Crystal, Symmetry, Theory, Calculated least direct gap [eV]
MgAu2SnS4, P-4, r²SCAN, 2.71